r²SCAN+D3(BJ) gives InSnSe [R-3m] (on the lattice of InSnTe) an average nearest-neighbor distance ⟨dNN⟩ of 2.770 angstrom and an average Se-site bond length (3 nearest neighbors) of 2.764 angstrom.
PBEsol gives tetragonal Pt5ZnP [#123] a mean density of states in a window of roughly ±0.2 eV centred on EF of 0.451 states/eV per atom.
PET-OMAD-S (machine-learned potential) predicts that monoclinic Be2Si2P3Bi [#5] (remark: without LO-TO splitting) has a maximum zone-center phonon frequency (no LO-TO splitting) of 589 cm⁻¹.
OFR2 predicts that monoclinic SnZrSe2Te2 [#12] has a calculated band gap Eg of 0.0 eV.
PBEsol predicts that rhombohedral MgSn2Bi2 [#166] (remark: without LO-TO splitting) has a maximum zone-center phonon frequency (no LO-TO splitting) of 156 cm⁻¹.
PBEsol gives orthorhombic Co6Sn5Al [#65] a magnetization M of 0.3 μ_B/atom.
PBEsol+D3(BJ) predicts that wurtzite-stannite Ag2HgSnSe4 has a calculated band gap Eg of 0.0 eV.
EV93 predicts that Na2AlH5 [P4/mmm] has a directionally averaged hole effective mass (harmonic mean) of 1.114 m₀ and a median of the energy distribution of optical transitions of 7.631 eV.